Simulation summary

| formula | symmetry | case | functional | result |
|---|---|---|---|---|
| K₂TlInCl₈ (potassium thallium indium chloride) | I-4, #82 | - | DFT-PBEsol | mean high-frequency relative permittivity 2.957; static refractive index n(0) averaged over directions 1.720; birefringence (ne − no) -0.009 |
| Ga5AlN6 | Cmmm | +2% biaxial strain in the (001) plane | DFT (r2SCAN) | static relative permittivity 83 |